Computed values

| Compound | Symmetry | Case | Functional | Result | experiment |
|---|---|---|---|---|---|
| PbSe2Zn | P4/mmm, #123 | - | r2SCAN meta-GGA | formation energy -0.4 eV/atom | - |
| Cu3Au-type Pt3V | - | +3% biaxial strain in (001), no Poisson relaxation | DFT (PBEsol) | electronic DOS in a window of about ±0.2 eV centered on the Fermi energy 1.172 states/eV per atom; spin polarisation near the Fermi level 74.70 %; maximum site-projected spin moment 1.440 μB; mean in-plane normal stress in the tension-positive convention 15.33 GPa | unstrained Pt3V (phase not stated): ordered moment = 1 μB (for V, 1.7 K, atomically ordered) |